compound  space group  system  theory  ionization energy [eV]
potassium tantalum chloride K2Ta3Cl9  C2/m  (001) surface plane  DFT (r2SCAN)  4.53